Simulation summary

BaMgBiF [P4/nmm], +2% biaxial strain parallel to (001), zero out-of-plane strain by PBEsol (remark: doubtful) → static εr 19.8
wurtzite ZnSe [P63mc] by r2SCAN+D4 → static εr 9.1; vs measured: ZnSe (zincblende, F-43m): static permittivity 9.2
zincblende gallium(III) nitride [F4̄3m] by r2SCAN+D4 → static εr 9.8; vs measured: static permittivity 9.3 (zincblende)
GeS2 [Fdd2] by r2SCAN → static εr 6.3
Sr4Sb2O [I4mm], +2.4% biaxial strain in the (001) plane, other dimensions held by r2SCAN → static εr 27.6
Cs₂ZnSiTe₄ [I4̄2m] by PBEsol → static εr 9.5
rocksalt calcia, +1.6% biaxial strain parallel to (111), zero out-of-plane strain by r2SCAN+D3(BJ)-ATM → static εr 15.0; vs measured: unstrained CaO (Fm-3m): static permittivity 11.8 (283 K, at 2 MHz)
Sr₂AsI [R3̄m] by PBEsol → static εr 12.0
beta-NaFeO2-type zinc germanium dinitride, +2.25% biaxial strain parallel to (001), zero out-of-plane strain by r2SCAN → static εr 10.9
LuScTa₂O₈ [C2] by r2SCAN → static εr 23.3
Ag2SrSnCl6 [R3] by r2SCAN → static εr 13.0
InGa4P5 [I-4m2] by PBEsol → static εr 13.1
InSbO₃ [R3m] by PBEsol → static εr 10.1
LuInC₃N₆ [R3c] by r2SCAN → static εr 8.7
CaAgAsO₄ [I4̄] by r2SCAN → static εr 7.0
tetragonal barium tungsten oxide, +2% biaxial strain parallel to (001) by PBEsol → static εr 9.7; vs measured: unstrained BaWO4 (I41/a): static permittivity 8.2 (ceramic, microwave)
β-aluminium titanate by r2SCAN → static εr 14.3
ScPb2TaO6 [Amm2] by PBEsol → static εr 52.4; vs measured: PbSc0.5Ta0.5O3 (alloy): static permittivity 2000 (ceramic, 313 K, at 1 kHz, under 4 V/um bias)
Ga₃AlP₂As₂ [Pmm2], P = 0.5 GPa by r2SCAN → static εr 11.6
SrPbCdO2ICl [Cm] by PBEsol → static εr 15.4
Ga₄SeSTe₄ [P1] by r2SCAN → static εr 11.3
AlSbF₆ [C2/m] by PBEsol → static εr 9.9
LuSc3S4F4 [I4mm], +2.25% biaxial strain in the (110) plane by r2SCAN (remark: doubtful) → static εr 24.5
Al₂GeSe [I4̄2d], +3% biaxial strain parallel to (001) by r2SCAN → static εr 12.8
TaPtGa [F-43m] by PBEsol (remark: doubtful) → static εr 25.9
Mg2C [Fm-3m], +3% biaxial strain in the (001) plane, other dimensions held by r2SCAN+D4 → static εr 17.1
geikielite (magnesium metatitanate) [R3̄], +1% biaxial strain parallel to (112̄0) by PBEsol → static εr 19.6; vs measured: unstrained MgTiO3 (R-3): static permittivity 17.5 (298 K)
Ga3AlPAs3 [Pmm2], -0.75% uniaxial strain along [010] by PBEsol (remark: doubtful) → static εr 13.9
MgZnS₂ [Pmc2₁] by r2SCAN → static εr 7.4
BeInAlTeSe₃ [P1], P = 6 GPa by PBEsol → static εr 10.9
InAl₃PAs₃ [Pmm2], -3% strain along the [010] axis, no transverse cell relaxation by PBEsol (remark: doubtful) → static εr 12.2
Tl₂Ti₂O₇ [C2/m] by PBEsol → static εr 17.1